Relaxed structures from a DFT study of the aqueous cleavage of the Si-N bond of Si(NH2)2(OH)-NH2 (a cluster model of silicon nitride) by HF with H3O⁺; 3 further explicit waters, its parts already together

They can include metastable forms and fragments. Learned potentials proposed many of the starting structures.

An intermediate (1 F, 17 H, 3 N, 5 O and 1 Si atoms, charge +1, singlet), relaxed in B3LYP-D4 in a continuum of water:
27
pbc="F F F"
N -2.257 -0.464 -2.326
Si -0.761 -0.902 -1.153
N 0.709 -1.459 -0.016
O -1.6 -0.228 0.085
N 0.318 -0.018 -2.164
F -1.073 -2.486 -1.451
O 0.816 2.496 -0.871
O -0.966 -0.741 2.635
O 0.981 0.989 3.422
O 2.118 0.938 0.946
H -2.141 -0.814 -3.284
H -3.13 -0.868 -1.972
H 1.254 -0.658 0.356
H 0.386 -1.996 0.796
H 1.316 -0.221 -2.147
H 0 2.877 -0.513
H 0.042 0.248 -3.108
H -0.281 -0.12 2.996
H 1.703 1.597 0.332
H 0.529 1.69 -1.369
H 1.372 -2.064 -0.511
H -2.418 0.546 -2.398
H -1.334 -0.381 1.03
H 1.603 0.617 4.066
H -1.739 -0.635 3.21
H 1.478 1.013 2.566
H 3.076 1.044 0.841

An intermediate (1 F, 17 H, 3 N, 5 O and 1 Si atoms, charge +1, singlet), relaxed in B3LYP-D4 in a continuum of water:
27
pbc="F F F"
N 0.811 1.228 0.253
Si 0.077 0.493 -1.28
N 0.766 -1.237 -0.752
O 1 0.55 -2.641
N -0.567 2.255 -1.761
F -0.13 -1.726 1.839
O -1.478 0.017 -1.151
O 2.271 -0.584 2.025
O -1.045 0.705 2.297
O -2.239 -2.088 0.322
H 1.193 2.173 0.133
H 0.062 1.281 0.99
H 1.791 -1.289 -0.74
H 0.444 -1.517 0.203
H 1.575 -0.193 -2.876
H -1.122 2.202 -2.623
H 0.178 2.938 -1.944
H -1.186 2.665 -1.052
H -1.748 -0.822 -0.685
H -1.981 0.738 2.051
H -1.49 -2.074 0.975
H 2.398 -0.125 2.869
H 0.45 -1.973 -1.393
H -0.782 -0.249 2.197
H 1.409 -1.063 2.116
H -2.209 -2.966 -0.088
H 1.551 0.661 0.718

An intermediate (1 F, 17 H, 3 N, 5 O and 1 Si atoms, charge +1, singlet), relaxed in B3LYP-D4 in a continuum of water:
27
pbc="F F F"
N 1.409 0.666 -1.23
Si -0.28 1.381 -0.511
N -1.955 2.113 0.175
O -0.255 2.674 -1.558
N 0.451 1.459 1.08
F 2.172 -1.745 0.138
O 0.79 -1.063 1.96
O -1.123 0.029 -0.936
O -1.32 -2.5 1.341
O -0.028 -2.468 -1.1
H 2.185 1.335 -1.168
H 1.323 0.423 -2.222
H -2.347 1.555 0.941
H -2.669 2.132 -0.56
H 0.47 2.76 -2.193
H 1.444 1.698 1.114
H -0.022 2.015 1.794
H 0.054 -3.035 -1.881
H -0.059 -1.598 1.83
H 0.887 -2.333 -0.742
H -1.866 3.074 0.519
H 1.732 -0.196 -0.749
H 0.579 -0.092 1.698
H -1 -2.683 0.426
H 1.464 -1.407 1.17
H -1.356 -3.364 1.781
H -0.677 -0.832 -1.119

An intermediate (1 F, 17 H, 3 N, 5 O and 1 Si atoms, charge +1, singlet), relaxed in B3LYP-D4 in a continuum of water:
27
pbc="F F F"
N -1.962 1.768 0.878
Si -0.616 1.167 -0.405
N 0.715 0.527 -1.698
O -1.757 0.073 -0.948
N -0.471 2.751 -1.024
F -0.67 -3.184 0.631
O 1.319 -2.29 -1.032
O 0.284 0.633 0.899
O -0.823 -1.4 2.246
O 2.696 -0.565 0.607
H -2.29 0.995 1.465
H -2.793 2.162 0.426
H 0.906 -0.485 -1.601
H 0.419 0.683 -2.667
H -1.519 -0.537 -1.659
H -0.991 3.55 -0.673
H 0.153 3.013 -1.781
H -0.732 -2.441 1.335
H 1.682 -3 -1.581
H 0.607 -2.7 -0.496
H 1.619 1.001 -1.596
H -1.601 2.484 1.517
H -0.398 -0.604 1.819
H -0.306 -1.588 3.045
H 1.197 0.264 0.775
H 2.356 -1.318 0.068
H 2.977 -0.956 1.448
